Simulation summary

Crystal & Symmetry & System & Functional & Remark & Result & expt. \\
\hline
RuSbS & P21/c & +1.5% uniaxial strain along [010] & PBEsol & - & calculated lowest direct bandgap 1.058 eV & - \\
Sr2ZrGeO6 & Fm-3m & at 5 GPa & PBEsol & doubtful & cell parameter a 7.844 Å; average Zr-site bond length (6 nearest neighbors) 2.044 Å & - \\
magnesium monoxide (MgO) & - & [110] axis strained by +1.5%, remaining dimensions unchanged & PBE & - & average nearest-neighbor distance 2.123 Å; minimum first-shell distance around O 2.123 Å; longest O bond length in the first coordination shell 2.139 Å & - \\
MoZrCS & No. 156 & P3m1 ordered phase, 50% dissimilar pairs & PBEsol & - & N(E) within ~0.4 eV of E_F 0.517 states/eV per atom; E − E(P6̄m2 order, 100% unlike pairs) 20.29 meV atom⁻¹ & - \\
ordered AlP₀.₂₅As₀.₇₅ & No. 25 & - & GFN1-xTB (tight binding) & - & compression modulus 69 GPa & - \\
TiSrLiH₆ & No. 216 & - & WC & doubtful: it includes the strain energy of another functional's geometry & heat of formation -0.21 eV/atom & - \\
tantalum nickel sulfide (Ta₂NiS₅) & No. 63 & biaxially strained by +0.5% in the (010) plane & PBE+D3(BJ) & doubtful: the k-mesh, or the interpolation on it, may be too coarse & lowest q = 0 optical phonon frequency ν_opt (minus sign if imaginary) -83.80 1/cm & - \\
θ-tantalum(III) nitride & No. 187 & under uniaxial strain of +2.4% in the [0001] direction & PBEsol & - & lowest q = 0 optical phonon frequency ν_opt (minus sign if imaginary) 508.2 1/cm & - \\
ordered Hg₀.₇₅Zn₀.₂₅ & No. 139 & - & PBE & - & N(E) within ~0.2 eV of E_F 0.312 states/eV per atom & - \\
ordered W₀.₅Mo₀.₅STe & No. 187 & - & rVV10 & without LO-TO splitting & highest phonon wavenumber at q = 0 (without LO–TO splitting) 407 1/cm & - \\
AlGa₂N₃ & No. 186 & +2.25% shear deformation between [0001] and [112̄0] & PBE+D4 & - & directional harmonic mean hole mass ⟨1/m_h*⟩⁻¹ 0.555 m_0 & - \\
SnInCo₃S₂ & No. 166 & biaxially strained by +1.5% in the (112̄0) plane & PET-OMat-S (machine-learned potential) & - & strain-induced change in total energy 4.153 meV atom⁻¹; average in-plane stress (tensile positive) 2.772 GPa & - \\
Ga₂InN₃ & No. 119 & biaxially strained by -2% in the (001) plane & HSE06@PBE & - & calculated lowest direct bandgap 1.824 eV & - \\
Nb₂TaHfC₄ & No. 65 & under 3 GPa & r2SCAN & - & calculated VBM–CBM gap 0.00 eV & - \\
PX-phase lead(II) titanate & - & under uniaxial strain of +1% in the [110] direction & PBE & - & effective mass of electrons 1.10 m_0 & - \\
MnTiO2Br2 & Pmm2 & +2% biaxial strain in the (001) plane & rev-vdW-DF2 & - & mean atomic volume 19.1 Å³/atom & - \\
ditantalum pentoxide (Ta₂O₅) & No. 55 & -3% biaxial strain parallel to (001), zero out-of-plane strain & PBEsol & - & lowest q = 0 optical phonon frequency ν_opt (minus sign if imaginary) -38.15 1/cm; mean electronic dielectric constant ε_∞ 4.193; n_avg (long-wavelength limit, mean over directions) 2.048 & unstrained Ta2O5 (phase not stated): electronic permittivity = 4.84 (from refractive index squared), refractive index = 2.24 (single crystal, at 514.5 nm) \\
NbGaS₄ & No. 187 & - & PET-OMat-S (machine-learned potential) & doubtful: it includes the strain energy of another functional's geometry & heat of formation -0.47 eV/atom & - \\
ordered Mn₂In₀.₅Al₀.₅C & No. 187 & - & PET-OMat-S (machine-learned potential) & - & elastic tensor component C44 81.44 GPa & - \\
AlCrNbC & No. 186 & - & MACE-MPA-0 (machine-learned potential) & - & mean atomic volume 13.0 Å³/atom & - \\
VNbS4 & P-6m2 & - & PBE & - & N(E) within ~0.2 eV of E_F 0.599 states/eV per atom; degree of spin polarisation around E_F -14.14 %; highest spin moment of any atom 0.874 Bohr magnetons & - \\
ordered NaTa₀.₅Nb₀.₅O₃ & No. 146 & under uniaxial strain of -0.5% in the [0001] direction & PBE & - & effective mass of electrons 0.71 m_0 & - \\
GaTiP & No. 189 & - & PBEsol & - & mean atomic volume 15.0 Å³/atom & - \\
Co₇Mo₃Nb₂Ti & No. 160 & - & r2SCAN & doubtful & mean atomic volume 13.3 Å³/atom & - \\